formula; system; theory; remark; result
protonolysis reaction TiI4(g) + HCl(g) → TiClI3(g) + HI(g); -; ωB97M-V//ωB97X-D3(BJ); this method missed its lab check on transition metals' reaction enthalpies; "H(products) − H(reactants) at 298 K -14.0 kJ mol⁻¹; reaction free energy ΔG at 100 °C and 1 bar -21.2 kJ mol⁻¹; reaction free energy ΔG at 200 °C and 1 bar -23.5 kJ mol⁻¹; reaction free energy ΔG at 300 °C and 1 bar -25.8 kJ mol⁻¹; reaction free energy ΔG at 400 °C and 1 bar -28.2 kJ mol⁻¹"
the gas-phase reaction WOBr4 + H2 → W(O)HBr3 + HBr; -; PBE0-D3(BJ); not checked against measurements; "molar enthalpy of reaction, Δ_rH_m, at 298 K 57.9 kJ mol⁻¹; entropy of reaction, ΔS_rxn (T = 298 K, P = 1 bar) 42 J/(mol K)"
abstraction SiHCl3(g) + OH(g) → SiCl3(g) + H2O(g); -; CCSD(T)//ωB97X-D3(BJ); -; H(products) − H(reactants) at 298 K -105.9 kJ mol⁻¹
the gas-phase ligand exchange InCl3 + AlH(CH3)2 → InHCl2 + Al(CH3)2Cl; -; CCSD(T)//ωB97X-D3(BJ); not checked against measurements; H(products) − H(reactants) at 298 K -81.5 kJ mol⁻¹
the gas-phase silylation MoO2F2 + SiH2Cl2 → MoO2(SiHCl2)F + HF; -; PW6B95-D3(BJ)//ωB97X-D3(BJ); "not checked against measurements; a species has a lower, rearranged form"; H(products) − H(reactants) at 298 K 110.8 kJ mol⁻¹
gas-phase reaction CH3CH(CH3)CHC(CH3)CH3 → Hdmpd + H2; Hdmpd: 2,4-dimethyl-1,3-pentadiene; ωB97M-V//PBE0-D3(BJ); not checked against measurements; 298 K enthalpy of reaction 118.5 kJ mol⁻¹
the gas-phase ligand exchange TiBr4 + BCl3 → TiBr3Cl + BBrCl2; -; ωB97M-V//ωB97X-D3(BJ); not checked against measurements; "H(products) − H(reactants) at 298 K 11.2 kJ mol⁻¹; reaction free energy ΔG at 100 °C and 1 bar 2.0 kJ mol⁻¹; reaction free energy ΔG at 200 °C and 1 bar -0.7 kJ mol⁻¹; reaction free energy ΔG at 300 °C and 1 bar -3.5 kJ mol⁻¹; reaction free energy ΔG at 400 °C and 1 bar -6.4 kJ mol⁻¹"
gas-phase reaction CoCp(CO)2 → Co(CO)2 + Cp; -; r2SCAN+rVV10//PBE0-D3(BJ); not checked against measurements; 298 K enthalpy of reaction 375.6 kJ mol⁻¹
the gas-phase reaction CH2CO → CH2 + CO; -; rev-vdW-DF2//PBE0-D3(BJ); not checked against measurements; 298 K enthalpy of reaction 369.7 kJ mol⁻¹
the gas-phase reaction TiCp(OiPr)3 → TiCpH(OiPr)2 + Me2CO; -; ωB97M(2)//PBE0-D3(BJ); not checked against measurements; molar enthalpy of reaction, Δ_rH_m, at 298 K 179.2 kJ mol⁻¹
gas-phase ligand exchange Ru(C2H5)Cp(CO)2 + SiCl4 → RuCpCl(CO)2 + SiCl3CH2CH3; -; PW6B95-D3(BJ)//ωB97X-D3(BJ); not checked against measurements; H(products) − H(reactants) at 298 K -27.3 kJ mol⁻¹
metathesis reaction NbI5 + BH3 → NbHI4 + BH2I in the gas phase; -; CCSD(T)//ωB97X-D3(BJ); not checked against measurements; H(products) − H(reactants) at 298 K 10.3 kJ mol⁻¹
gas-phase oxidative addition Rh(C2H4)(acac) + NH3 → RhH(C2H4)(acac)(NH2); acac: acetylacetonate; PBE0-D3(BJ)//ωB97X-D3(BJ); the same calculation in ωB97M-V missed its lab check on transition metals' reaction enthalpies; H(products) − H(reactants) at 298 K -21.8 kJ mol⁻¹
gas-phase abstraction from SiH2I2 by atomic chlorine to form SiHI2 and HCl; -; ωB97M-V//ωB97X-D3(BJ); -; "H(products) − H(reactants) at 298 K -64.5 kJ mol⁻¹; reaction free energy ΔG at 100 °C and 1 bar -76.0 kJ mol⁻¹; reaction free energy ΔG at 200 °C and 1 bar -79.1 kJ mol⁻¹; reaction free energy ΔG at 300 °C and 1 bar -82.0 kJ mol⁻¹; reaction free energy ΔG at 400 °C and 1 bar -84.9 kJ mol⁻¹"
gas-phase reaction between WO2Cl2 and SiH2 yielding the insertion product WO2(SiH2Cl)Cl; -; CCSD(T)//ωB97X-D3(BJ); the same calculation in ωB97M-V missed its lab check on transition metals' reaction enthalpies; H(products) − H(reactants) at 298 K -194.1 kJ mol⁻¹
metathesis reaction Ti(CH3)Cl3 + Al(CH3)3 → Ti(CH3)2Cl2 + Al(CH3)2Cl in the gas phase; -; PBE0-D3(BJ)//ωB97X-D3(BJ); not checked against measurements; H(products) − H(reactants) at 298 K 3.9 kJ mol⁻¹
gas-phase reaction Pt(MeCp)(CH3)3 → Pt(MeCp)(CH2)(CH3) + CH4; -; PBE0-D3(BJ); not checked against measurements; "298 K enthalpy of reaction 90.2 kJ mol⁻¹; ΔS_reaction (T = 298 K, P = 1 bar) 132 J/(mol K)"
the gas-phase reaction vtms → Si(CH3)2(CHCH2) + CH3; vtms: vinyltrimethylsilane, SiC5H12; r2SCAN-D4//PBE0-D3(BJ); -; 298 K enthalpy of reaction 344.6 kJ mol⁻¹
the gas-phase ligand exchange SnCl4 + SiH2I2 → SnCl3I + SiH2ClI; -; ωB97M-V//ωB97X-D3(BJ); not checked against measurements; "H(products) − H(reactants) at 298 K -36.8 kJ mol⁻¹; reaction free energy ΔG at 100 °C and 1 bar -42.5 kJ mol⁻¹; reaction free energy ΔG at 200 °C and 1 bar -43.9 kJ mol⁻¹; reaction free energy ΔG at 300 °C and 1 bar -45.2 kJ mol⁻¹; reaction free energy ΔG at 400 °C and 1 bar -46.6 kJ mol⁻¹"
the gas-phase reaction Ag(NMe2) → AgH + MeN=CH2; -; r2SCAN-D4//PBE0-D3(BJ); not checked against measurements; molar enthalpy of reaction, Δ_rH_m, at 298 K 43.1 kJ mol⁻¹
gas-phase ligand exchange Pt(CH3)3Cp + BH3 → PtH(CH3)2Cp + BH2CH3; -; r2SCAN-D4//ωB97X-D3(BJ); not checked against measurements; H(products) − H(reactants) at 298 K -72.4 kJ mol⁻¹
metathesis reaction SiCl4 + AlH(CH3)2 → SiHCl3 + Al(CH3)2Cl in the gas phase; -; PW6B95-D3(BJ)//ωB97X-D3(BJ); not checked against measurements; H(products) − H(reactants) at 298 K -86.1 kJ mol⁻¹
gas-phase reaction SiBr4 + NH3 → SiBr3(NH2) + HBr; -; ωB97M-V//PBE0-D3(BJ) in PySCF; -; molar enthalpy of reaction, Δ_rH_m, at 298 K 7.7 kJ mol⁻¹
gas-phase reaction In(NMe2)3 + H2S → In(NMe2)2(SH) + HNMe2; -; ωB97M-V//PBE0-D3(BJ); not checked against measurements; "molar enthalpy of reaction, Δ_rH_m, at 298 K -88.8 kJ mol⁻¹; G(products) − G(reactants) at 298 K and 1 bar -99 kJ mol⁻¹; G(products) − G(reactants) at 500 K and 1 bar -107 kJ mol⁻¹; G(products) − G(reactants) at 700 K and 1 bar -114 kJ mol⁻¹"
gas-phase reaction La(iBu)3 → LaH(iBu)2 + Me2C=CH2; -; CCSD(T)//PBE0-D3(BJ); not checked against measurements; molar enthalpy of reaction, Δ_rH_m, at 298 K 107.8 kJ mol⁻¹
gas-phase reaction Ti(NiPr2)(OMe)3 → Ti(NHiPr)(OMe)3 + propene; -; ωB97M(2)//PBE0-D3(BJ); not checked against measurements; molar enthalpy of reaction, Δ_rH_m, at 298 K 77.3 kJ mol⁻¹
the gas-phase reaction Ge(OiPr)4 + NH3 → Ge(NH2)(OiPr)3 + iPrOH; -; ωB97M-V//PBE0-D3(BJ); not checked against measurements; "molar enthalpy of reaction, Δ_rH_m, at 298 K 30.4 kJ mol⁻¹; G(products) − G(reactants) at 298 K and 1 bar 17 kJ mol⁻¹; G(products) − G(reactants) at 500 K and 1 bar 5 kJ mol⁻¹; G(products) − G(reactants) at 700 K and 1 bar -8 kJ mol⁻¹"
gas-phase reaction Al(CH3)3 + SiCl(OSiH3)3 → Al(CH3)2Cl + Si(CH3)(OSiH3)3; "second reactant: a molecular model of a chloride; surface modeled: silica"; ωB97M-V//ωB97X-D3(BJ); not checked against measurements; "H(products) − H(reactants) at 298 K -82.6 kJ mol⁻¹; reaction free energy ΔG at 100 °C and 1 bar -75.1 kJ mol⁻¹; reaction free energy ΔG at 200 °C and 1 bar -74.1 kJ mol⁻¹; reaction free energy ΔG at 300 °C and 1 bar -73.3 kJ mol⁻¹; reaction free energy ΔG at 400 °C and 1 bar -72.7 kJ mol⁻¹"
gas-phase reaction Ta(N(CH3)2)5 → Ta(N(CH3)2)4 + N(CH3)2; -; RPBE//PBE0-D3(BJ); not checked against measurements; 298 K enthalpy of reaction 186.2 kJ mol⁻¹
gas-phase reaction SiI3N(C(CH3)(NCH(CH3)2))(CH(CH3)2) → SiI3NHCH(CH3)2 + CH3CH(CH3)NCCH2; -; rev-vdW-DF2//PBE0-D3(BJ); not checked against measurements; 298 K enthalpy of reaction 136.9 kJ mol⁻¹
gas-phase reaction InH2(SMe) → InH + MeSH; -; CCSD(T)//PBE0-D3(BJ); not checked against measurements; molar enthalpy of reaction, Δ_rH_m, at 298 K 77.8 kJ mol⁻¹
reaction TiF4(g) + SiHCl3(g) → Ti(SiCl3)F3(g) + HF(g); -; r2SCAN-D4//ωB97X-D3(BJ); not checked against measurements; H(products) − H(reactants) at 298 K 203.6 kJ mol⁻¹